vdW-DF2 predicts that Mg2SSe in P-4m2, #115 has a calculated Eg of 2.79 eV.

PET-OMAD-S (machine-learned potential) predicts that Mg2ZnO3 in P-6m2 (+1% biaxial strain in the (0001) plane) has an energy relative to the unstrained structure of 1.577 meV atom⁻¹ and a half-trace of the in-plane stress tensor (compression negative) of 2.239 GPa.

PBE+D3(BJ) predicts that MoReS3Se in P3m1, #156 has a net magnetic moment μ of 0.09 μB per atom.

GGA-PBEsol gives Ru3ZrN4 in C2/m, #12 a N(E) within ~0.2 eV of EF of 0.586 states/eV per atom.

GGA-PBEsol gives Sc3TaO7 in C2221 (+0.8% biaxial strain in the (010) plane) an energy relative to the unstrained structure of 1.308 meV atom⁻¹ and a half-trace of the in-plane stress tensor (compression negative) of 2.588 GPa.

r²SCAN predicts that Ni2BiAsO6 in Cmcm, #63 has a net magnetic moment μ of 0.00 μB per atom.

GGA-PBE predicts that SrCaTi2O6 in P4/mmm, #123 has a calculated Eg of 1.83 eV.

PET-MAD-S 1.6+D3(BJ) (machine-learned potential) predicts that CdCl2 in P-3m1, #164 has a formation energy per atom of -1.42 eV per atom. As measured, CdCl2 (CdCl2 type, R-3m) has a formation enthalpy of -93.6 kcal/mol (298 K).

r²SCAN predicts that Ta2CrB2 in P4/mbm, #127 has a N(E) within ~0.2 eV of EF of 0.270 states/eV per atom.

revPBE predicts that cubic Laves phase MgZn2 has a lowest ω_opt(Γ) (< 0 if imaginary) of 70.19 cm⁻¹.

r²SCAN predicts that K2AgCoF6 in Fm-3m, #225 has a net magnetic moment μ of 0.32 μB per atom.

GGA-PBE predicts that Ga4NP2As in R3m, #160 has a N(E) within ~0.2 eV of EF of 0.067 states/eV per atom.

revPBE predicts that SiSe2 in I-42d, #122 (fixed SiS2 cell) (remark: doubtful) has an effective mass of electrons of 0.84 m₀.

GGA-PBE predicts that SiGe in C2/c has a cell volume per atom of 22.1 A^3/atom.

GGA-PBEsol predicts that Co3NiCu3Zn in P-6m2, #187 (pressure: 4 GPa) has a N(E) within ~0.2 eV of EF of 0.803 states/eV per atom, a spin polarization around the Fermi energy of -52.24 % and a highest spin moment of any atom of 1.509 μB.

GGA-PBE gives LaFeSe3 in R3m, #160 a net magnetic moment μ of 0.00 μB per atom.